DFT results

| compound | symmetry | case | functional | remark | result |
|---|---|---|---|---|---|
| Si | Fd-3m | S on Si's site at the intrinsic stacking fault on (111), q = 0 | PBEsol on rescaled r2SCAN geometries (VASP) | not checked against measurements | E<sub>seg</sub> at the site nearest the fault plane, negative for binding -0.170 eV |
| Al<sub>2</sub>O<sub>3</sub> | - | recoiling O atom, corundum structure, PKA coordinated by 4 Al, 190-atom supercell at 0 K, recoil direction [-0.2 -0.8 1 -0.17], 61° from the direction to a bonded neighbor, impact parameter 0.9 Å with the Al atom 3.1 Å ahead, single trajectory, PKA energy 24.8 eV | r2SCAN molecular dynamics | - | kinetic energy of the primary knock-on atom at 2.62 fs 23.30 eV; kinetic energy of the primary knock-on atom at 3.97 fs 21.61 eV; kinetic energy of the primary knock-on atom at 6.12 fs 18.15 eV; kinetic energy of the primary knock-on atom at 8.5 fs 13.52 eV; kinetic energy of the primary knock-on atom at 12.48 fs 6.75 eV; kinetic energy of the primary knock-on atom at 18.43 fs 3.02 eV |
| O-site vacancy in 1:2 In:Zn amorphous oxide (cation atomic ratio) | - | 156-atom supercell, sample 3 | r2SCAN | a learned potential made the glass; not checked against measurements; the RPA puts such levels lower in energy | +2/0 transition level depth below the conduction band edge, from the global-minimum site of each charge state -0.54 eV |
| Ir(111) with a quarter monolayer of O adsorbed at fcc hollows in a (2×2) pattern | - | surface Ir atom (bonded to 9 Ir, and to Cl of the adsorbate; 1.2 Å below the adsorbate-free surface's top heavy atom) beside intact adsorbed Cl2, surface concentration Γ = 0.98 nm⁻² | r2SCAN ΔSCF on r2SCAN+rVV10 geometries | at best metastable, as a reacted form is lower | iridium 4f7/2 electron binding energy below the Fermi level after calibration against a single experimental peak 60.55 eV; Ir 4f7/2 binding energy shift relative to the substrate peak -0.26 eV; initial-state contribution to the Ir 4f7/2 core-level shift relative to the substrate peak -0.31 eV; final-state contribution to the Ir 4f7/2 core-level shift relative to the substrate peak 0.05 eV |
| clean C54-TiSi<sub>2</sub>(001) slab | - | surface Ti atom (bonded to 9 Si, and to N of the adsorbate; 2.1 Å below the adsorbate-free surface's top heavy atom) beside reacted NF3 (split into N (on Si and Ti), F (on Si) and 2 × F (on Ti)), surface concentration Γ = 0.64 nm⁻² | RPBE ΔSCF on r2SCAN+rVV10 geometries | its lab check passed, but had no case like this; the thin slab distorts; the surface is metastable, as it has a lower form; its calibration, in a metal, may not carry over; other products may be lower | titanium 2p3/2 electron binding energy below the Fermi level after calibration against a single experimental peak 453.68 eV |
| a free-standing (100) film of 8 cation layers cut from tetragonal (P42/nmc) HfO2 | - | indexed on a 3.6 × 3.6 × 5.2 Å cell, with 1 × (O added as a peroxide) on each face per 37 Å² cell | HSE06 on r2SCAN+rVV10 geometries | not checked against measurements; it may have no barrier to the lower form; only metastable; the k-mesh can miss a band edge | ionisation energy I (mean of top and bottom faces) 7.21 eV; mean electron affinity of the two faces 1.96 eV; calculated VBM–CBM gap (counting any surface states) 5.25 eV |
| V_Se–V_Se (adjacent, same plane) in free-standing 1T-ZrSe<sub>2</sub> monolayer | - | - | dielectric-dependent range-separated hybrid r2SCAN | a shallow level, mostly set by the cell's size; depends on the cell's size; an unsure charge correction; such values missed their lab check | (2+/+) double donor level above the valence band 1.07 eV; (2+/+) double donor level below the conduction band 0.75 eV; Fermi-level position of the +2/+1 charge-state transition, with the vacuum level as zero -5.43 eV |
| Si<sub>3</sub>N<sub>4</sub> film on the Si(001) substrate | - | N atom (bonded to 4 Si at 1.78 to 1.98 Å; 3.0 Å from the defect's centre; 1.8 Å into the amorphous Si3N4 from the interface) at an N vacancy (charge 0; spin moment 1 μB; 3.3 Å into the amorphous Si3N4 from the interface) in a stack | HSE06 ΔSCF | atoms' shifts narrowly missed their lab check; one small model of the interface; the mean of any spin-split line | N 1s XPS peak shift toward higher binding energy from the average position inside the amorphous Si<sub>3</sub>N<sub>4</sub> before the defect is introduced 1.24 eV |
| the reaction Ir(CH3)(CO)3* → Ir(CO)3* + CH3* on Al/Ir-terminated IrAl(110) | - | - | RPBE//rev-vdW-DF2 | - | barrier height from the adsorbed reactant to the transition state 1.23 eV |
| Br incorporated at one Si lattice site lying 2.1 Å under the mixed Ru/Si termination of CsCl-type RuSi(110) | - | - | rev-vdW-DF2 | this method missed its lab check on pure metals | Br_Si defect formation energy with chemical potentials fixed by gas-phase HBr minus ½ H<sub>2</sub> for Br and the elemental solid for Si 4.52 eV; energy of segregation from the corresponding site 4.2 Å deep to this site (negative if favorable) -0.20 eV |
| gaseous FeCl2(CO)⁺ | - | sextet, cation of: carbonyldichloroiron | B2GP-PLYP-D3(BJ)//ωB97X-D3(BJ) | - | E<sub>el</sub>(quartet) − E<sub>el</sub>(sextet) 0.62 eV |
| bare, distorted (100) surface of cubic TaN | - | surface Ta atom (bonded to 5 N, and to C of the adsorbate; 0.5 Å below the adsorbate-free surface's top heavy atom) beside reacted acetic acid (split into C2H3O (on Ta) and OH (on Ta)), surface concentration Γ = 0.65 nm⁻² | r2SCAN ΔSCF on r2SCAN+rVV10 geometries | its lab check passed, but had no case like this; the thin slab distorts; the surface is metastable, as it has a lower form; the slab is probably too thin, so it may be 0.4 eV off; its calibration, in a metal, may not carry over; other products may be lower | tantalum 4f7/2 electron binding energy below the Fermi level after calibration against a single experimental peak 23.43 eV |
| MoO<sub>2</sub>Cl<sub>2</sub> adsorbed on Si<sub>0.5</sub>Ge<sub>0.5</sub>(100) with OH on the Si and H on the Ge of each dimer, on alternate sides of the row | - | undissociated, 0.82 molecules/nm² | r2SCAN+rVV10 | one random arrangement of the alloy; at best metastable, as a reacted form is lower in r2SCAN+rVV10 | deformation energy of the substrate 0.12 eV; distortion energy of the adsorbate, E<sub>dist</sub>,ads 0.36 eV; interaction energy of the deformed adsorbate and surface -1.41 eV; E<sub>ads</sub>,nl (nonlocal dispersion part of the adsorption energy) -0.34 eV; change in vibrational zero-point energy (ZPE) due to adsorption 0.02 eV; highest harmonic ν̃ of the adsorbate 1019 cm-1 |
| gaseous InF3(C2H4) | - | name: (ethylene)trifluoroindium | ωB97M-V without VV10//ωB97X-D3(BJ) | - | total dipole moment 4.61 D |
| InGaZnO<sub>4</sub> in a low-density amorphous state at 5.53 g/cm³ | - | Ga atom (bonded to 5 O; 2.97 Å from the defect) at an O vacancy holding one H (charge -1; as H on metal; the missing O was bonded to 3 In and 1 Ga; nearest metals Ga at 1.9 Å, In at 2.6 Å, In at 2.7 Å, In at 3.1 Å and Ga at 3.2 Å) | r2SCAN | not checked against measurements; a learned potential made the glass; metals trap two of the electrons, and in HSE06 such forms are almost never as stable as charge +1; includes a lasting rearrangement of the glass; without the cell's charged background, about 0.2 eV higher per unit of positive charge; with the core hole its sign may differ | Ga 1s binding energy shift in the initial-state approximation, relative to the Ga mean in the pristine film 0.01 eV; initial-state Ga 1s core-level shift (CLS) from the same atom's binding energy in the pristine structure -0.19 eV |
| BN | F-43m | interstitial P, charge +1, no free-carrier scattering, 1e20 defects/cm³ | r2SCAN + T-matrix and Boltzmann transport | this method missed its lab check on dopants that give free carriers; the defect's scattering is probably a little low | lattice thermal conductivity suppression (1 − κ<sub>L</sub>/κ<sub>L</sub>,0) at 300 K 70 %; additional thermal resistivity at 300 K 2.8 m K/kW |
| NbN | Fm-3m | in tension along [100], other stresses relaxed | r2SCAN | in r2SCAN the structure is unstable, or nearly so, even before it's strained | true tensile stress σ at ε = 15% 29.6 GPa |
| amorphous SiO<sub>2</sub> surface bearing 4.1 OH groups per nm² | - | tricarbonyl(trimethylenemethane)ruthenium adsorbed on a full inhibitor layer of trimethoxy(phenyl)silane (bound by SiPh(OMe)3 + H* → SiC8H11O2* + CH4O; 2.1 per nm²), A = 1.45 nm² per cell | transition-state theory on optB88-vdW//r2SCAN+rVV10 | not checked against measurements; one patch of a glass that a learned potential made; the slab has a lower form; with estimated vibrations | Arrhenius E<sub>a</sub> for molecular desorption at 250 °C 0.73 eV; decadic logarithm of the molecular desorption rate constant in s⁻¹ at 150 °C 8.8; decadic logarithm of the molecular desorption rate constant in s⁻¹ at 250 °C 10.5; decadic logarithm of the molecular desorption rate constant in s⁻¹ at 350 °C 11.6 |
| ZB AlN containing 4.17% magnesium and 4.17% titanium (cation basis) | - | fully relaxed, single Al<sub>44</sub>Mg<sub>2</sub>Ti<sub>2</sub>N<sub>48</sub> SQS | r2SCAN+rVV10 | not checked against measurements | cell parameter a 4.388 angstrom |
| gas-phase reaction TiCl3(NEtMe) → TiCl3 + NEtMe | - | - | ωB97M(2)//PBE0-D3(BJ) | not checked against measurements | reaction enthalpy for bond cleavage at 298 K 317.5 kJ mol⁻¹ |
| (010) surface of fluorinated β-Ga<sub>2</sub>O<sub>3</sub>, 11.6 F atoms/nm² | - | reaction Ga* + F* + SiH4(g) → GaH* + SiH3F(g) at a top Ga atom (originally bonded to 3 F and 2 O), surface area of 1.37 nm² per cell | RPBE//r2SCAN+rVV10 | not checked against measurements; a state may be metastable; the surface is metastable, as it has a lower form | reaction energy for uptake of the ligand -0.82 eV |
| the gas-phase dissociation BH2Me⁺ → BH2 + CH3⁺ | - | - | ωB97M-V//ωB97X-D3(BJ) | not checked against measurements | D(0 K) 3.49 eV |
| hydrogenated amorphous silicon carbon nitride (SiCN:H) with 39 at.% H (model composition Si<sub>36</sub>N<sub>22</sub>C<sub>28</sub>H<sub>54</sub>) | - | reaction Si-H + H2 → Si-H + H2 of one molecule with one Si-H bond, single typical site, bond length 1.49 Å, target Si coordination: 1 H, 1 N, 2 C, leaving H coordination: 1 Si | PBE0-D3(BJ) on r2SCAN+rVV10 geometries | the same calculation in r2SCAN+rVV10 missed its lab check on reaction energies; the glass is a bond-switching model; an exchange, so it measures only a rearrangement of the glass | E<sub>products</sub> − E<sub>reactants</sub> (free molecule and empty glass as reactants, byproduct removed to the gas phase) 0.00 eV |
| a free-standing (001) film of 6 cation layers cut from tetragonal (P42/nmc) ZrO2 | - | indexed on a 3.6 × 3.6 × 5.2 Å cell, with 2 × (O replaced by NH) on each face per 26 Å² cell | r2SCAN+rVV10 | not checked against measurements | average bond length of 4-fold coordinated surface O 2.24 angstrom; Bader partial charge averaged over surface oxygen atoms bridging 4 cations -1.35 e |
| CoSi2 | Fm-3m | interstitial C, having pushed one Co off its site | r2SCAN | - | relaxation volume in a 192-site supercell 6.1 Å3; nearest defect atom–Co distance 2.07 angstrom; net atomic charge of the C defect atom from Bader analysis -2.18 e |
| tetragonal (P42/nmc) Hf0.5Zr0.5O2 with Ti on 6.25% of the cation sites | - | clamped to the polar phase's (111) plane at 0% biaxial strain, in its own lowest orientation, one quasi-random Hf15Zr15Ti2O64 cell | r2SCAN+rVV10 | - | effective coordination number around O 3.2; mean bond length around O 2.118 angstrom |
| atomic Br adlayer on Si-terminated Mo<sub>5</sub>Si<sub>3</sub>(110) | - | in-plane cell area 1.01 nm² | rev-vdW-DF2 | not checked against measurements | average formation energy per adsorbed species at 1.0 per square nanometre, relative to Br<sub>2</sub> in the gas phase -2.23 eV; average formation energy per adsorbed species at 2.0 per square nanometre, relative to Br<sub>2</sub> in the gas phase -2.21 eV; average formation energy per adsorbed species at 3.0 per square nanometre, relative to Br<sub>2</sub> in the gas phase -2.18 eV; average formation energy per adsorbed species at 5.0 per square nanometre, relative to Br<sub>2</sub> in the gas phase -1.96 eV; average formation energy per adsorbed species at 6.0 per square nanometre, relative to Br<sub>2</sub> in the gas phase -1.89 eV; average formation energy per adsorbed species at 7.0 per square nanometre, relative to Br<sub>2</sub> in the gas phase -1.80 eV |
| cyclo[CH2CH2CH2CHCH] adsorbed on Mo/Si-terminated tetragonal MoSi2(110) | - | - | rev-vdW-DF2 | - | vibrational zero-point energy change accompanying adsorption -0.01 eV; net atoms-in-molecules (AIM) charge of the adsorbate -1.24 e; ΔΦ<sub>ads</sub> at an area of 1.25 nm² per adsorbate -0.54 eV; highest unscaled harmonic adsorbate frequency ω<sub>max</sub> 2997 cm-1 |
| ring-to-chain isomerization of adsorbed C6 on Ru(0001) | - | chain-C6: a chain of bare carbon atoms, ring-C6: a ring of bare carbon atoms | harmonic transition-state theory on r2SCAN+rVV10//rev-vdW-DF2 | the same calculation in rev-vdW-DF2 missed its lab check on barriers | log10 of the rate constant of the forward reaction in s⁻¹ at 200 °C 5.9; log10 of the rate constant of the forward reaction in s⁻¹ at 300 °C 7.3; log10 of the rate constant of the forward reaction in s⁻¹ at 400 °C 8.3; log10(k<sub>rev</sub>/s⁻¹) at 300 °C -1.2 |
| gaseous In(OEt)3 | - | - | PBE0-D3(BJ) | - | total dipole moment 0.14 D; HOMO energy level -7.54 eV; calculated E<sub>LUMO</sub> − E<sub>HOMO</sub> 5.98 eV; ZPE 549.7 kJ mol⁻¹; standard-state entropy at 298 K 520 J/(mol K); ω of the strongest IR band (harmonic) 1133 cm-1 |
| isolated Pd atom on defective free-standing ML 1H-WSe<sub>2</sub> (one V_Se, upper Se sublayer) | - | - | HSE06+rVV10 on r2SCAN+rVV10 geometries | the same calculation in r2SCAN+rVV10 missed its lab check | −ΔE<sub>ads</sub> at the most stable site, relative to the free atom 4.28 eV; energy at the top of the pass-through barrier, relative to the atom far from the sheet 1.24 eV; ΔE at the most stable site, relative to an adatom on the defect-free sheet -2.39 eV; transition-state energy for passing through the sheet, relative to an adatom on the pristine sheet 3.13 eV |
| pristine Cu(111) | - | tetrakis(dimethylamido)hafnium adsorbed on a full inhibitor layer of acetylacetone (enol) (bound by Hacac → C5H7O2* + ½ H2; 2.7 per nm²), 1.48 nm² supercell, gas pressure 10 Pa | transition-state theory on r2SCAN+rVV10 | not checked against measurements; includes a rearrangement of the surface; the inhibitors move aside, over an unknown barrier; with estimated vibrations | log10 of the equilibrium fractional coverage by the intact molecule at 250 °C, ignoring reactions -8.0 |